r²SCAN predicts that Sr2Ni10H (space group Cmmm) has a net spin moment of 0.4 μB/atom.
r2SCAN's bands fitted to HSE06's (with spin-orbit coupling) predicts that Cu2CdSiSeS3 (space group Pmn2_1) (temperature: 600, bands: hse06, carriers: electrons, doping: 19) has a bandgap of the input band structure (HSE06 with SOC) of 2.07 eV.